Computed values

- amorphous MgSiO3, reaction Mg-O + H2 → Mg-H + H-O of one molecule with one Mg-O bond, at one 2.02 Å bond picked for a low product, with the attacked Mg bonded to 5 O, and the leaving O to 1 Si and 2 Mg at angles of 91° and 137° to the bond: transition-state theory on r2SCAN+rVV10 (remark: not checked against measurements; a learned potential made the glass; other bonds change too; may be several orders of magnitude too high; the search is unsure in glasses with a metal; counted from a lower form of the glass; no tunnelling or back reaction) log10 of the rate per bond in s⁻¹ (in equilibrium with the gas at 1 bar, 25 °C) -31.9
- β-Si$_{3}$N$_{4}$(0001) slab terminated by 6.0 NH$_{2}$ and 6.0 NH per square nanometer of surface, Cl atom (in Cl4H3N2Si2; bonded to Si; one of 4 alike) of the adsorbed product of the step N-Si(SiCl3)Cl2* + N2H4 → N-Si(SiCl3)Cl(NHNH2)* + HCl (earlier: Si2Cl6 binds at N-H and loses Cl as HCl; SiCl3 = trichlorosilyl), at a coverage of 0.67/nm²: HSE06 ΔSCF on r2SCAN+rVV10 geometries (remark: not checked against measurements; the product may have lower forms) core-level Cl 2p3/2 binding-energy shift (relative to Cl bonded to Si in gaseous Si2Cl6) -1.81 eV
- reaction Co(CO)$_{4}$(g) + 6 SiH$_{2}$Cl$_{2}$(g) → CoSi$_{2}$(s) + 4 SiHCl$_{3}$(g) + 4 CO(g) + 4 H$_{2}$(g): RPBE//rev-vdW-DF2 (remark: this method missed its lab check, putting depositions too far uphill) electronic reaction energy 0.92 eV, reaction free energy with each gas at 1 bar (200 °C) -1.96 eV, reaction free energy with each gas at 1 bar (300 °C) -2.49 eV, reaction free energy with each gas at 1 bar (400 °C) -3.02 eV
- adatom-reconstructed clean Ge(111)-2×2, reaction PH2C(CH3)3(g) → PH2* + C(CH3)3* (dissociative adsorption; PH2 goes to the Ge rest atom and C(CH3)3 to the Ge adatom) at an adatom and the nearest rest atom (bare Ge and bare Ge), 1.66 nm² surface cell: r2SCAN+rVV10 (remark: other bonds change too) length of the new P-Ge bond in the product 2.35 Å, length of the new C-Ge bond in the product 2.03 Å
- a parallel bilayer of MgBr2 on SnSe2 in AbC AbC stacking, sites lettered from the bottom, anions in capitals, strained to a common lattice: HSE06 on r2SCAN+rVV10 geometries (remark: not checked against measurements) valence band maximum relative to the vacuum above (at 0.25 of the way from Γ to M) -6.446 eV, share of the valence band maximum on layer 1 from the bottom 100 %, share of the valence band maximum on layer 2 from the bottom 0.00 %, conduction band minimum relative to the vacuum above (at M) -4.959 eV, share of the conduction band minimum on layer 1 from the bottom 99 %, share of the conduction band minimum on layer 2 from the bottom 1 %
- wurtzite AlN, vacancy–Sc complex ($\mathrm{Va_{N}}$–$\mathrm{Sc_{Al}}$), charge +2, spin 1/2, about Cs symmetry, nucleus: N with 4 Al at 1.84 to 1.93 Å, 3.55 Å from the atom with the most spin, mean of 2 alike: HSE isotropic ¹⁴N hyperfine coupling a 5.41 MHz, axial ¹⁴N hyperfine coupling b (A∥ = a + 2b) 1.09 MHz, quadrupole coupling eQVzz/h of ¹⁴N 0.62 MHz, field-gradient asymmetry η 0.52, net spin on the atom (in its Voronoi cell) 0.022 electrons, net s spin on the atom (in its PAW sphere) 0.002 electrons
- cubic BN (F-43m) with Ge on 6.25% of the N sites (5.3×10²¹ cm⁻³), periodic array of neutral dopants, at the undoped r2SCAN lattice, site symmetry -43m, no spin-orbit coupling: r²SCAN (remark: not checked against measurements; another form is close in energy, and other methods may prefer it; its carriers are neither clearly free nor bound; the valence band edge is ill-defined) calculated mean energy of the majority-spin Ge p level in the gap (above the valence band edge) 1.45 eV, calculated bottom of the majority-spin Ge p level in the gap (above the valence band edge) 1.04 eV, calculated top of the majority-spin Ge p level in the gap (above the valence band edge) 1.94 eV, filling of the majority-spin Ge p level in the gap 99 %, share on Ge of the majority-spin Ge p level in the gap 34 %
- reaction Rh(hfac)(CO)2* → Rh(CO)2* + hfac* on Rh(211) precovered with 5.6 O per nm², 1.78 nm² cell, hfac: hexafluoroacetylacetonate: harmonic transition-state theory on RPBE//rev-vdW-DF2 (remark: may be too fast, as any rise to the separated fragments isn't counted; DFT didn't follow the whole path; the reactant is unbound in this method, so this means little) log10 of the forward rate constant in s⁻¹ (200 °C) 1.5, log10 of the forward rate constant in s⁻¹ (300 °C) 3.5, log10 of the forward rate constant in s⁻¹ (400 °C) 5.0
- amorphous In-Zn oxide (In:Zn = 1:5), Zn atom (bonded to 4 O; 3.24 Å from the defect) at an O vacancy holding one H (charge +1; as H on metal; the missing O was bonded to 2 In and 2 Zn; nearest metals Zn at 2.0 Å, Zn at 2.0 Å, In at 2.2 Å, In at 2.9 Å and Zn at 3.2 Å): HSE06 on r2SCAN geometries (remark: such values missed their lab check; a learned potential made the glass) quadrupole coupling C_Q of ⁶⁷Zn 19.0 MHz
- rock-salt MgO, Cd replacing Mg, charge 0, atom: Mg with 6 O at 2.01 to 2.11 Å, 4.2 Å from the defect: HSE06 ΔSCF on r2SCAN geometries (remark: such values missed their lab check, which had only other elements; the frozen core may make Mg's shifts 10 to 20% too large) core-level Mg 2p binding-energy shift (relative to the perfect crystal) -0.17 eV
- monoclinic ZnGaInO$_{4}$ (P2/m, No. 10), F–Li complex ($\mathrm{F_{i}}$–$\mathrm{Li_{Zn}}$), Ga and Zn ordered in rows, charge -1, spin 1/2, about C1 symmetry, nucleus: Ga with 1 F at 1.87 Å and 5 O at 1.90 to 2.14 Å, 2.14 Å from the atom with the most spin: PBEsol on HSE06 geometries (remark: the isotropic part lacks core polarization) isotropic ⁶⁹Ga hyperfine coupling a -36.4 MHz, axial ⁶⁹Ga hyperfine coupling b (A∥ = a + 2b) 0.65 MHz
- gaseous AlMe(SiH3), name: methyl(silyl)aluminium: G0W0@ωB97X-D3(BJ)//ωB97X-D3(BJ) (remark: not checked against measurements) binding energy of occupied level 1 (counted from the highest, with levels of like energy grouped) 7.4 eV, binding energy of occupied level 2 (counted from the highest, with levels of like energy grouped) 9.6 eV, binding energy of occupied level 3 (counted from the highest, with levels of like energy grouped) 10.0 eV, binding energy of occupied level 4 (counted from the highest, with levels of like energy grouped) 12.3 eV, binding energy of occupied level 5 (counted from the highest, with levels of like energy grouped) 12.4 eV, binding energy of occupied level 6 (counted from the highest, with levels of like energy grouped) 13.0 eV
- NbAl3 (I4/mmm), D022 structure, in shear on (001) along [010], other stresses relaxed: RPBE (remark: not checked against measurements; in r2SCAN an instability sets in before the peak) engineering shear strain at the peak stress 31.5 %
- individual Al adatom on Cu(110) at +1.5% (tensile) in-plane biaxial strain: transition-state theory on PBEsol with r2SCAN+rVV10's prefactor (remark: not checked against measurements; the prefactor is assumed, and may be tenfold off) rate per path of exchange with a surface atom (25 °C) 5.9e+08 s⁻¹, rate per path of exchange with a surface atom (100 °C) 3.4e+09 s⁻¹, rate per path of exchange with a surface atom (250 °C) 2.4e+10 s⁻¹, rate per path of exchange with a surface atom (400 °C) 7.3e+10 s⁻¹
- wet-etch step in which HCl in water breaks the Ta-O bond of the Ta$_{2}$O$_{5}$ cluster model TaO(OH)$_{2}$-OTaO(OH)$_{2}$, route starting with metal binding of the new group, in 1 M pre-associated etchant with 3 extra explicit solvent waters: PBE0-D3(BJ)/SMD//B3LYP-D4 (remark: this method missed its lab check; rough, as its top isn't a saddle; the metal has fewer neighbors than in many solids, so may react far more easily than its film; the metal may hold too few waters; ωB97M-V's barriers on metals are below measured ones; forms with a further bridge, which can be much lower, were left out) Gibbs energy barrier at 25 °C (largest rise from the reactants or any minimum reached first, even off the path) 58.3 kJ/mol, log10 of the Eyring rate per bond in s⁻¹ (25 °C, 1 mol/L of preassociated etchant) 2.6
- SiH(CH3)3 adsorbed on Pt(111): detailed balance with unit sticking on rev-vdW-DF2 (remark: this method missed its lab check on binding energies) log10 of the desorption rate constant in s⁻¹ (200 °C) 9.9, log10 of the desorption rate constant in s⁻¹ (300 °C) 10.8, log10 of the desorption rate constant in s⁻¹ (400 °C) 11.4
- amorphous In-Ga-Zn oxide (In:Ga:Zn = 3:2:1), O atom (neighbours Ga at 1.84 Å (which has 4 O), Zn at 1.89 Å (5 O), In at 2.00 Å (5 O)), defect-free, quenched sample 1, 1 eV broadening, energy scale calibrated to ZnO's measured peak: LAK with a full core hole on r2SCAN geometries (remark: such values missed their lab check; a learned potential made the glass) onset of the O K-edge absorption (where the cross-section reaches 0.25 Mb) 532.18 eV, centroid of the O K-edge absorption (over 528 to 548 eV) 538.71 eV, peak energy of the O K-edge absorption (1st of 4 peaks) 534.3 eV, peak energy of the O K-edge absorption (2nd of 4 peaks) 536.8 eV, peak energy of the O K-edge absorption (3rd of 4 peaks) 542.5 eV, peak energy of the O K-edge absorption (4th of 4 peaks) 544.4 eV
- N_O near the interface of the SiO$_{2}$-capped polar faces of Al$_{0.25}$Ga$_{0.75}$N, interface 1, a-SiO$_{2}$ on the metal face of Al$_{0.25}$Ga$_{0.75}$N(0001), 1.1 Å into the SiO$_{2}$, Al/Si coordination 1/1: HSE (remark: one site in one model; one charge is only metastable; this method missed its lab check; includes rebonding) vertical level above valence band of Al0.25Ga0.75N (charge +3 to +2) 1.41 eV, relaxation energy after the vertical transition (charge +3 to +2) 1.59 eV, mass-weighted displacement ΔQ between the charge states (+3/+2) 8.0 amu^½ Å
- gaseous PH2I, name: iodophosphine: G0W0@ωB97X-D3(BJ)//ωB97X-D3(BJ) binding energy of occupied level 1 (counted from the highest, with levels of like energy grouped) 9.5 eV, binding energy of occupied level 2 (counted from the highest, with levels of like energy grouped) 10.0 eV, binding energy of occupied level 3 (counted from the highest, with levels of like energy grouped) 11.2 eV, binding energy of occupied level 4 (counted from the highest, with levels of like energy grouped) 12.9 eV, binding energy of occupied level 5 (counted from the highest, with levels of like energy grouped) 14.3 eV, binding energy of occupied level 6 (counted from the highest, with levels of like energy grouped) 19.8 eV
- wurtzite-structure ZnO with 2.08% cation-site occupancy by germanium and 2.08% charge-compensating metal-site vacancies, stress-free, Zn$_{46}$GeO$_{48}$ SQS supercell, one configuration: HSE06 on r2SCAN+rVV10 geometries (remark: this method missed its lab check) calculated band gap (counting any defect levels) 2.39 eV
- amorphous SiO$_{2}$ with an amorphous HfO$_{2}$ overlayer, Hf atom (bonded to 1 H at 1.97 Å, 5 O at 1.98 to 2.36 Å and 1 Si at 2.79 Å; bonded to the added H; 1.3 Å into the amorphous HfO2 from the interface) at an O vacancy with added H (charge -1; 1.6 Å into the amorphous HfO2 from the interface) in a stack: HSE (remark: one small model of the interface; includes a wider rearrangement of the stack; atoms move off their sites) intrinsic-atomic-orbital (IAO) charge of Hf (ground state) 1.29 e
- the reaction SiCl3OH* → SiCl2OH* + Cl* on Si-terminated Mo3Si(110) precovered with 11.8 O per nm², 1.35 nm² cell: RPBE//rev-vdW-DF2 (remark: the surface itself rearranges; it may split as it lands; the layer has a lower arrangement that the search missed; the reactant is unbound in this method, so this means little) activation barrier from the adsorbed reactant 1.33 eV
- bare C54-phase TiSi$_{2}$(001), C atom (in C6H18N3Ti; bonded to 3 H and N; 5.1 Å above the adsorbate-free surface's top heavy atom; one of 5 alike) of reacted TiCp(NMe2)3 (split into C6H18N3Ti (on Si and Ti) and C5H5 (on Ti)), at a coverage of 0.64/nm²: PBEsol ΔSCF on r2SCAN+rVV10 geometries (remark: its lab check passed, but had no case like this; the thin slab distorts; the surface is metastable, as it has a lower form; other products may be lower; the hole is probably overscreened in this small cell; a charge-transfer final state, so the main line may lie higher) core-level C 1s binding energy (from the Fermi level, calibrated to one measured line) 285.97 eV
- orthorhombic Si$_{2}$N$_{2}$O (Cmc2$_{1}$, No. 36), Cr replacing Si, total magnetic moment 3 μB for q = -3 and 4 μB for q = -4: DD-r2SCAN (remark: one charge is never the lowest (negative U); the same atoms are lower as another defect; the spin is unsure; an unsure charge correction; such values missed their lab check) emission width at 0 K (hole capture at charge -4) 0.58 eV